Calculated properties

Calculations on Ti2V4Pd3 [Fmm2, orthorhombic] with r2SCAN meta-GGA yield an electronic density of states near the Fermi level (within about 0.2 eV) of 1.270 states/eV per atom.
With DFT (PBEsol), we obtain for Pt3Fe4 [R3] an electronic density of states near the Fermi level (within about 0.2 eV) of 0.811 states/eV per atom, a spin polarisation near the Fermi level of -35.35 %, a modulus of rigidity (Hill average) of 74.74 GPa, an aggregate Young's modulus Y (VRH) of 201.4 GPa, a C11 of 358.6 GPa and a C12 of 191.8 GPa.
Calculations on V3Al [Pm-3n] with DFT (PBEsol) (remark: doubtful: the cell's symmetry or starting geometry may have kept it from a lower structure) yield an electronic density of states near the Fermi level (within about 0.2 eV) of 1.940 states/eV per atom.
With DFT (PBEsol), we obtain for FeCo4Cu3 [Pmmm, orthorhombic] (ε_biax = +2% in the (100) plane) an electronic density of states near the Fermi level (within about 0.2 eV) of 0.992 states/eV per atom, a spin polarisation near the Fermi level of -65.05 %, a largest on-site spin moment of 2.601 μ_B, a strain energy per atom of 4.702 meV/atom and an average in-plane stress (σ_xx + σ_yy)/2 (tensile > 0) of 3.003 GPa.
With BEEF-vdW, we obtain for TiNi2Ga [P4/mmm, tetragonal] (with the lattice vectors of TiNi2Al) an electronic density of states near the Fermi level (within about 0.2 eV) of 0.842 states/eV per atom and a Fermi velocity averaged over the Fermi surface of 2.951 10⁵ m/s.
Calculations on La2Pt4GaAl3 [P-4m2, tetragonal] with HSE06 hybrid DFT yield an electronic density of states near the Fermi level (within about 0.2 eV) of 0.631 states/eV per atom, a C11 of 141.3 GPa, a C12 of 79.14 GPa, a C13 of 130.0 GPa, a C33 of 142.8 GPa and a C44 of 45.10 GPa.
Calculations on LaNiCuSi2 [P4/nmm, tetragonal] (ε_biax = +1.5% in the (001) plane) with r2SCAN meta-GGA yield an electronic density of states near the Fermi level (within about 0.2 eV) of 0.386 states/eV per atom, a strain energy per atom of 4.311 meV/atom and an average in-plane stress (σ_xx + σ_yy)/2 (tensile > 0) of 2.764 GPa.
Calculations on Sc3CoGa3Ge2 [P-62m, hexagonal] (+0.75% strain applied along the [1-100] axis) with HSE06 hybrid DFT yield an electronic density of states near the Fermi level (within about 0.2 eV) of 0.208 states/eV per atom, a strain energy per atom of 0.474 meV/atom and a tension-positive uniaxial stress of 1.233 GPa.
Calculations on Tl2InBi3 [P4/mmm, tetragonal] with DFT (PBEsol) yield an electronic density of states near the Fermi level (within about 0.2 eV) of 0.452 states/eV per atom.
With r2SCAN+rVV10, we obtain for CsCl-type NiHf an electronic density of states near the Fermi level (within about 0.2 eV) of 0.816 states/eV per atom and a Fermi velocity averaged over the Fermi surface of 5.056 10⁵ m/s.
Calculations on Ta2Si3 [C2/m, monoclinic] (with the lattice vectors of Ta2Al3) with optB88-vdW yield an electronic density of states near the Fermi level (within about 0.2 eV) of 0.349 states/eV per atom.
Calculations on SbB2NAs2 [Imm2, orthorhombic] (under 1 GPa) with r2SCAN+D3(BJ) yield an electronic density of states near the Fermi level (within about 0.2 eV) of 0.218 states/eV per atom.
With revTPSS, we obtain for ScH3 [R-3c, rhombohedral] (under 10 GPa) an electronic density of states near the Fermi level (within about 0.2 eV) of 0.043 states/eV per atom.
Calculations on Li3MgO [Pm-3m, cubic] with HSEsol+SOC yield an electronic density of states near the Fermi level (within about 0.2 eV) of 0.395 states/eV per atom, a modulus of rigidity (Hill average) of 14.93 GPa, an aggregate Young's modulus Y (VRH) of 39.79 GPa, a C11 of 55.36 GPa, a C12 of 31.74 GPa and a C44 of 17.46 GPa.
With DFT (PBEsol), we obtain for Cu5Ni4 [I4/mmm, tetragonal] (with the lattice vectors of Mo5Ni4) an electronic density of states near the Fermi level (within about 0.2 eV) of 1.311 states/eV per atom, a spin polarisation near the Fermi level of -48.97 % and a largest on-site spin moment of 0.250 μ_B.
Calculations on YIr2GeP [I4mm] with DFT-LDA yield an electronic density of states near the Fermi level (within about 0.2 eV) of 0.367 states/eV per atom.
Calculations on PtAu2AgIn2 [R3m] with MN15-L yield an electronic density of states near the Fermi level (within about 0.2 eV) of 0.358 states/eV per atom.
Calculations on MgY2Pd3 [P4/mmm, tetragonal] with OFR2 (remark: doubtful: the k-mesh, or the interpolation on it, may be too coarse) yield an electronic density of states near the Fermi level (within about 0.2 eV) of 0.464 states/eV per atom.
With revTPSS, we obtain for Zr4MoN4 [I4/m] (-0.75% biaxial strain in the (001) plane) an electronic density of states near the Fermi level (within about 0.2 eV) of 0.217 states/eV per atom.
Calculations on SnSiTe3 [P-31m, trigonal] (ε_biax = -1.5% in the (0001) plane) with optB88-vdW yield an electronic density of states near the Fermi level (within about 0.2 eV) of 0.398 states/eV per atom.
With DFT-LDA, we obtain for Bi2Te3 [C2/m, monoclinic] (under 1.5 GPa) an electronic density of states near the Fermi level (within about 0.2 eV) of 0.084 states/eV per atom.
Calculations on InGa3PNBi2 [Pmm2, orthorhombic] with revTPSS yield an electronic density of states near the Fermi level (within about 0.2 eV) of 0.214 states/eV per atom.
Calculations on Ir2Ni2Ge3Si [Pm, monoclinic] (+3% biaxial strain in (010), no Poisson relaxation) with r2SCAN meta-GGA yield an electronic density of states near the Fermi level (within about 0.2 eV) of 0.290 states/eV per atom, a strain energy per atom of 29.75 meV/atom and an average in-plane stress (σ_xx + σ_yy)/2 (tensile > 0) of 10.44 GPa.
With MS-B86bl, we obtain for PbZnSe2 [P4/mmm, tetragonal] an electronic density of states near the Fermi level (within about 0.2 eV) of 0.207 states/eV per atom and a Fermi velocity averaged over the Fermi surface of 7.138 10⁵ m/s.